GW (G₀W₀@PBE) run on PtHfSi (F-43m, No. 216), -1.2% biaxial strain in the (001) plane finished: calculated band gap Eg = 1.66 eV
HSE06@PBE run on wurtzite AlN (P63mc), at 5 GPa finished: calculated band gap Eg = 5.77 eV [experiment: AlN (P63mc) at ambient pressure: band gap = 6.0 eV (direct)]